Calculated properties

B2GP-PLYP-D3(BJ)//ωB97X-D3(BJ) gives gaseous V(OH)2⁻ (triplet, anion of: dihydroxovanadium) (remark: the singlet is spin-contaminated, so the true gap is probably about twice this; a ground state's spin is unsure) an electronic energy of the singlet relative to the triplet of 0.27 eV. harmonic transition-state theory on r2SCAN+rVV10//rev-vdW-DF2 gives the reaction MoCp(NH)* → Mo(Cp)* + NH* on Mo/N-terminated β-Mo2N(001) (remark: the same calculation in rev-vdW-DF2 missed its lab check on barriers) a log10 of the forward rate constant in s⁻¹ (200 °C) of 1.4, a log10 of the forward rate constant in s⁻¹ (300 °C) of 3.5, a log10 of the forward rate constant in s⁻¹ (400 °C) of 5.0 and a log10 of the backward rate constant in s⁻¹ (300 °C, per site at unit coverages) of 8.5. PBEsol (partly with r2SCAN force constants) + T-matrix and Boltzmann transport gives In on Ge's site in zinc-blende GeSi in F-43m (ordered model, charge -1, no free-carrier scattering, 1e20 defects/cm³) (remark: the same calculation in r2SCAN missed its lab check on dopants that give free carriers; the real, disordered material conducts heat much less well) a mean phonon-defect scattering rate from the force-constant change alone (0.5 THz) of 0.0052 ns⁻¹, a mean phonon-defect scattering rate from the force-constant change alone (1 THz) of 0.083 ns⁻¹, a mean phonon-defect scattering rate from the force-constant change alone (1.5 THz) of 0.56 ns⁻¹, a mean phonon-defect scattering rate from the force-constant change alone (2 THz) of 8.0 ns⁻¹, a mean phonon-defect scattering rate from the force-constant change alone (3 THz) of 46 ns⁻¹ and a mean phonon-defect scattering rate from the force-constant change alone (4 THz) of 36 ns⁻¹. r2SCAN+rVV10//rev-vdW-DF2 predicts that the decomposition of adsorbed SiBr2Cl to adsorbed SiBrCl and adsorbed Br on the silicon-terminated (10-11) face of hexagonal MoSi2 (remark: the same calculation in rev-vdW-DF2 missed its lab check; the surface itself rearranges) has an activation barrier from the adsorbed reactant of 0.18 eV. r2SCAN + T-matrix and Boltzmann transport gives the Cd_C defect in 3C-SiC (net charge: +1, unpaired electrons: 3, free-carrier scattering omitted) (remark: this method missed its lab check on dopants that give free carriers; the defect's scattering is probably a little low; leaves out scattering by the defect's spin or reorientation; may not be converged in the phonon mesh; rough, as it's largely extrapolated to long waves) a lattice thermal conductivity at 300 K (1e21 defects/cm³) of 53.4 W/(m K). PBE0-D3(BJ)//ωB97X-D3(BJ) predicts that the gas-phase dissociative electron attachment e⁻ + AsHMe2 → AsMe2⁻ + H (remark: not checked against measurements) has a thermochemical threshold energy at 0 K of 2.38 eV. r2SCAN + one-dimensional multiphonon theory with HSE06 coupling gives the Mn_Ga defect in monoclinic Ga2O3 (at the Ga site with 6 O neighbors (average distance 2.00 Å), spin moment 4 μB in the 0 charge state and 5 μB in the -1 charge state) (remark: the host also self-traps holes; from an extrapolated curve; other routes probably dominate; such values missed their lab check badly, and real capture can be far faster) a direct multiphonon capture cross-section at 300 K (hole capture at charge -1) of 1e-19 cm². HSE06 gives Cl on S's site beside a vacancy of S in the same plane in free-standing monolayer 2H-WS2 (remark: such sites, shapes and spins missed their lab check) a net spin moment (charge -1) of 0.0 μB, a distance from the Cl atom to its nearest neighbour, W (charge -1) of 2.50 Å and a Bader charge of the Cl atom (charge -1) of -0.58 e. r2SCAN+rVV10 gives the clean Ru(0001) surface after uptake of 5.3 F atoms/nm² (0.76 nm² supercell) (remark: from a provisional projection) a mean ICOHP of the intact back bonds to Ru before the modification (surface Ru bonded to 1 F of the added atoms) of -1.57 eV and a mean ICOHP of the intact back bonds to Ru after the modification (surface Ru bonded to 1 F of the added atoms) of -1.50 eV. RPBE on r2SCAN geometries gives molybdenum impurity atoms dissolved in Ta2N (tantalum nitride) in P-31m, #162 (chemical potentials bounded by the elemental phases or spontaneous vacancy formation, competing compounds not considered) (remark: not checked against measurements; a lower, disordered structure isn't counted; this route is in doubt) an equilibrium activation energy of diffusion as an interstitial, from its most stable site (Ta-rich) of 7.86 eV and an equilibrium activation energy of diffusion as an interstitial, from its most stable site (N-rich) of 9.03 eV. HSE06 on r2SCAN geometries gives an O atom (bonded to 3 In and 1 Zn; 3.10 Å from the defect) at an O vacancy holding one H (charge -1; as H on metal; the missing O was bonded to 4 In; nearest metals In at 1.9 Å, In at 2.2 Å, In at 2.3 Å, In at 2.7 Å and Zn at 2.9 Å) in amorphous InZnO_x (In/Zn = 1/2) (remark: such values missed their lab check; a learned potential made the glass; it may ionize in a larger cell; metals trap two of the electrons, and in HSE06 such forms are almost never as stable as charge +1) a quadrupole coupling C_Q of ¹⁷O of -2.13 MHz. LDA on rescaled PBEsol geometries gives the [011]-oriented step edge on the (100) face of Rh in Fm-3m, #225 (vicinal model: unreconstructed (3 -1 1), single-height steps, terrace width = 4.0 Å) (remark: the same calculation in r2SCAN+rVV10 missed its lab check) a step formation energy per period of 268 meV and a step formation energy per length of 101.0 meV/Å.